Calculated properties

Formula & Space group & Case & Theory & Remark & Result \\
\hline
AgCd$_{2}$AlS$_{4}$ & I$\bar{4}$2m, No. 121 & - & vdW-DF3-opt1 & - & atomic volume 22.9 Å³ per atom \\
Sc$_{2}$HfAu & P4/mmm, No. 123 & - & MACE-MPA-0 (machine-learned potential) & without LO-TO splitting & maximum zone-center phonon frequency (no LO-TO splitting) 186 cm^-1 \\
LaCu$_{2}$Ge$_{2}$ & I4/mmm, No. 139 & - & MACE-MPA-0 (machine-learned potential) & - & atomic volume 18.5 Å³ per atom \\
WInO$_{4}$ & Cmmm, No. 65 & +3% biaxial strain in the (001) plane & r2SCAN & - & lattice parameter a 6.972 Å; lattice parameter b 7.207 Å; unit cell dimension c 2.970 Å; density ρ 8.070 g/cm3; nearest-neighbor distance averaged over all atoms 1.995 Å; shortest In–neighbor distance in the first coordination shell 2.161 Å \\
TlHgRhI6 & P312 & - & revPBE0 & - & calculated minimum direct energy gap 2.690 eV; arithmetic mean of the Voigt and Reuss shear moduli 3.46 GPa; Young's modulus (Voigt–Reuss–Hill average) 9.45 GPa; C$_{11}$ 25.17 GPa; C$_{12}$ 16.87 GPa; C$_{13}$ 6.32 GPa \\
CdZnSeTe & I2$_{1}$2$_{1}$2$_{1}$, No. 24 & at 8 GPa & r2SCAN & - & calculated energy gap 1.45 eV \\
HfCoZn & Cmcm & +1.5% uniaxial strain along [100] & HSE06 & - & lowest q = 0 optical phonon frequency ν$_{opt}$ (minus sign if imaginary) 114.4 cm^-1 \\
ZrFe$_{2}$Si$_{2}$ & I4/mmm, No. 139 & - & LDA+U & - & atomic volume 13.2 Å³ per atom \\